Calculated properties

We ran PBEsol on NaLiTe (space group F-43m) and found that its C<sub>44</sub> is 9.49 GPa, its Poisson's ratio (Hill) is 0.303, its polycrystalline longitudinal sound velocity is 3.417 km/s, its polycrystalline shear wave velocity is 1.816 km/s and its θ<sub>D</sub> from the mean sound velocity is 200.3 K.